DFT results

Calculations on atomic N on Cl-precovered Ir(111) (7.8 Cl/nm²) (1.03 nm² cell) with rev-vdW-DF2 (remark: the layer rearranges into a higher form than its reference, and a lower one may exist; the search may have missed a lower arrangement of the layer) yield a closest N(ads)–Ir(surf) contact of 1.96 angstrom.